Computed values

cubic MgB6 (magnesium hexaboride) (space group Pm-3m) / PBEsol / average volume per atom 9.8 Å³/atom